Task: estimate the DFT-PBEsol result for TiHfSb (space group I4mm).
Answer: directionally averaged resistivity–mean free path product 13.59 10⁻¹⁶ Ω m², bulk resistivity × MFP, basal plane 18.72 10⁻¹⁶ Ω m², out-of-plane (c-axis) ρλ product 8.779 10⁻¹⁶ Ω m², polycrystalline Poisson's ratio ν (Hill average) 0.275, longitudinal wave speed c<sub>L</sub> in a polycrystal 4.622 km/s and transverse acoustic velocity v<sub>T</sub> in polycrystalline form 2.574 km/s

Q: What does DFT-PBEsol give for Pt<sub>2</sub>AuCu (space group P4/mmm)?
A: The directionally averaged resistivity–mean free path product is 7.091 10⁻¹⁶ Ω m², the bulk resistivity × MFP, basal plane is 6.355 10⁻¹⁶ Ω m², the out-of-plane (c-axis) ρλ product is 9.227 10⁻¹⁶ Ω m², the polycrystalline Poisson's ratio ν (Hill average) is 0.393, the longitudinal wave speed c<sub>L</sub> in a polycrystal is 4.005 km/s and the transverse acoustic velocity v<sub>T</sub> in polycrystalline form is 1.680 km/s.

Q: What does DFT-PBEsol give for ZrTaNb (space group I4mm)?
A: The directionally averaged resistivity–mean free path product is 6.772 10⁻¹⁶ Ω m², the bulk resistivity × MFP, basal plane is 5.902 10⁻¹⁶ Ω m², the out-of-plane (c-axis) ρλ product is 9.605 10⁻¹⁶ Ω m², the polycrystalline Poisson's ratio ν (Hill average) is 0.358, the longitudinal wave speed c<sub>L</sub> in a polycrystal is 4.352 km/s and the transverse acoustic velocity v<sub>T</sub> in polycrystalline form is 2.046 km/s.

Q: What does DFT-PBEsol give for Be<sub>2</sub>Nb (space group P6/mmm)?
A: The directionally averaged resistivity–mean free path product is 11.72 10⁻¹⁶ Ω m², the bulk resistivity × MFP, basal plane is 23.56 10⁻¹⁶ Ω m², the out-of-plane (c-axis) ρλ product is 5.849 10⁻¹⁶ Ω m², the polycrystalline Poisson's ratio ν (Hill average) is 0.182, the longitudinal wave speed c<sub>L</sub> in a polycrystal is 7.977 km/s and the transverse acoustic velocity v<sub>T</sub> in polycrystalline form is 4.973 km/s.

Task: estimate the DFT-PBEsol result for PtCuAg<sub>2</sub> (space group P4mm).
Answer: directionally averaged resistivity–mean free path product 9.435 10⁻¹⁶ Ω m², bulk resistivity × MFP, basal plane 8.506 10⁻¹⁶ Ω m², out-of-plane (c-axis) ρλ product 12.07 10⁻¹⁶ Ω m², polycrystalline Poisson's ratio ν (Hill average) 0.360, longitudinal wave speed c<sub>L</sub> in a polycrystal 4.141 km/s and transverse acoustic velocity v<sub>T</sub> in polycrystalline form 1.938 km/s

Q: What does DFT-PBEsol give for TiZrGe (space group Pmm2) (remark: doubtful)?
A: The directionally averaged resistivity–mean free path product is 15.16 10⁻¹⁶ Ω m².

Q: What does DFT-PBEsol give for ZrNiCu<sub>4</sub> (space group F-43m)?
A: The directionally averaged resistivity–mean free path product is 27.49 10⁻¹⁶ Ω m², the polycrystalline Poisson's ratio ν (Hill average) is 0.325, the longitudinal wave speed c<sub>L</sub> in a polycrystal is 5.447 km/s, the transverse acoustic velocity v<sub>T</sub> in polycrystalline form is 2.775 km/s and the Debye temperature from elastic constants is 396.1 K.

Q: What does DFT-PBEsol give for BaPdZnAl (space group R3m)?
A: The directionally averaged resistivity–mean free path product is 12.08 10⁻¹⁶ Ω m², the bulk resistivity × MFP, basal plane is 9.469 10⁻¹⁶ Ω m², the out-of-plane (c-axis) ρλ product is 26.88 10⁻¹⁶ Ω m², the polycrystalline Poisson's ratio ν (Hill average) is 0.336, the longitudinal wave speed c<sub>L</sub> in a polycrystal is 3.713 km/s and the transverse acoustic velocity v<sub>T</sub> in polycrystalline form is 1.845 km/s.